Simulation summary

| Crystal | Space group | Case | Method | Result |
|---|---|---|---|---|
| GeSi2O6 | C222 | +1.5% uniaxial strain along [010], other dimensions held | rigid-ion Morse (force field) | ΔE vs. the undeformed cell 1.873 meV/atom; uniaxial stress (+ tensile, − compressive) 2.687 GPa |
| IrMoO5 | Amm2 | +4.5% biaxial (001) strain at constant perpendicular cell length | MACE-MPA-0 (machine-learned potential) | ΔE vs. the undeformed cell 65.18 meV/atom; average in-plane stress (tensile positive) 15.29 GPa |
| antifluorite rubidium sulphide | - | (001) biaxial strain, ε = -2% | DFT (r2SCAN) | ΔE vs. the undeformed cell 3.345 meV/atom; average in-plane stress (tensile positive) -0.676 GPa |
| ordered Si0.75Ge0.25O2 | R-3 | (0001) biaxial strain, ε = -1.5% | CHGNet 0.3.0 (machine-learned potential) | ΔE vs. the undeformed cell 5.440 meV/atom; average in-plane stress (tensile positive) -7.461 GPa |
| ordered Ge0.875Si0.125 | Cmm2 | +2% biaxial (001) strain at constant perpendicular cell length | DFT (r2SCAN) | ΔE vs. the undeformed cell 9.770 meV/atom; average in-plane stress (tensile positive) 3.527 GPa |
| ordered AlP0.5Sb0.5 | P3m1 | -1.5% axial strain along [11-20] at fixed cross-section | DFT-PBEsol | ΔE vs. the undeformed cell 2.038 meV/atom; uniaxial stress (+ tensile, − compressive) -1.799 GPa |
| YAgGe | P-62m | -3% uniaxial strain along [11-20] | DFT-PBE | ΔE vs. the undeformed cell 7.215 meV/atom; uniaxial stress (+ tensile, − compressive) -3.756 GPa |
| Sn2HfGeSi2N8 | Pm | -0.8% biaxial strain in the (001) plane | PET-OMAD-S (machine-learned potential) | ΔE vs. the undeformed cell 1.190 meV/atom; average in-plane stress (tensile positive) -1.778 GPa |
| ZrSnSe4 | - | sheet, +1% uniaxial strain along a shortest lattice vector | PET-OMAD-S (machine-learned potential) | ΔE vs. the undeformed cell 0.690 meV/atom; 2D uniaxial stress σ (positive in tension) 0.525 N/m |
| Y4Pd4AlBi | P4/m | +3% uniaxial strain along [100], other dimensions held | MACE-MPA-0 (machine-learned potential) | ΔE vs. the undeformed cell 6.327 meV/atom; uniaxial stress (+ tensile, − compressive) 2.904 GPa |
| ordered NiGe0.5Si0.5 | P2_1/m | (001) biaxial strain, ε = -1.2% | MACE-MPA-0 (machine-learned potential) | ΔE vs. the undeformed cell 2.527 meV/atom; average in-plane stress (tensile positive) -2.647 GPa |
| PbCdSSe | R3m | -1% uniaxial strain parallel to [0001] | MACE-MPA-0 (machine-learned potential) | ΔE vs. the undeformed cell 0.403 meV/atom; uniaxial stress (+ tensile, − compressive) -0.510 GPa |
| Sn3Ge3N8 | R-3m | +0.75% biaxial strain in the (0001) plane | SevenNet-0 (machine-learned potential) | ΔE vs. the undeformed cell 1.492 meV/atom; average in-plane stress (tensile positive) 2.620 GPa |
| wurtzite magnesia | - | +3% biaxial (11-20) strain at constant perpendicular cell length | rigid-ion Morse (force field) | ΔE vs. the undeformed cell 15.69 meV/atom; average in-plane stress (tensile positive) 6.572 GPa |
| Ni3Sb2PCl | C2 | -3% uniaxial strain along [001] | SevenNet-l3i5 (machine-learned potential) | ΔE vs. the undeformed cell 3.563 meV/atom; uniaxial stress (+ tensile, − compressive) -2.294 GPa |
| Co5PdNi4 | P3m1 | (0001) biaxial strain, ε = -1.5% | SevenNet-0 (machine-learned potential) | ΔE vs. the undeformed cell 6.391 meV/atom; average in-plane stress (tensile positive) -6.046 GPa |
| MgScS2I | I-4m2 | (001) biaxial strain, ε = +1.5% | BLYP | ΔE vs. the undeformed cell 1.831 meV/atom; average in-plane stress (tensile positive) 0.719 GPa |
| ordered Mg0.5Zn0.5O | R3m | +1.6% biaxial (0001) strain at constant perpendicular cell length | PBE+D3 | ΔE vs. the undeformed cell 5.589 meV/atom; average in-plane stress (tensile positive) 4.407 GPa |
| InS | - | sheet, +1.6% uniaxial strain in its plane, at right angles to a shortest lattice vector | DFT (r2SCAN) | ΔE vs. the undeformed cell 1.536 meV/atom; 2D uniaxial stress σ (positive in tension) 0.939 N/m |
| Ba2Zn3As2O2 | I4/mmm | (100) biaxial strain, ε = -3% | PBEsol+D3 | ΔE vs. the undeformed cell 15.14 meV/atom; average in-plane stress (tensile positive) -4.702 GPa |
| ordered MoS0.25Se0.25Te1.5 | Pm | -0.5% uniaxial strain parallel to [010] | MACE-MPA-0+D3(BJ) (machine-learned potential) | ΔE vs. the undeformed cell 0.174 meV/atom; uniaxial stress (+ tensile, − compressive) -0.484 GPa |
| Ti4CN3 | R-3m | +1.5% biaxial strain in the (0001) plane | GFN1-xTB (tight binding) | ΔE vs. the undeformed cell 5.695 meV/atom; average in-plane stress (tensile positive) 6.047 GPa |
| ZrGeSi4N8 | Pm | (001) biaxial strain, ε = -1.2% | DFT-PBE | ΔE vs. the undeformed cell 3.766 meV/atom; average in-plane stress (tensile positive) -4.088 GPa |
| Li4TeSeO8 | Amm2 | (001) biaxial strain, ε = -1.5% | DFT-PBEsol | ΔE vs. the undeformed cell 1.616 meV/atom; average in-plane stress (tensile positive) -1.225 GPa |